Calculated properties

Crystal & Space group & Case & Functional & E(ε) − E(0) [meV/atom] & Uniaxial stress (tension positive) [GPa] \\
\hline
ordered Ba0.25Ca0.75Ge2 & R32 & under uniaxial strain of -1.5% in the [0001] direction & r2SCAN meta-GGA & 1.595 & -1.366 \\
LiAuH2 & R-3m & +3% uniaxial strain along [0001], other dimensions held & optB88-vdW & 3.030 & 2.831 \\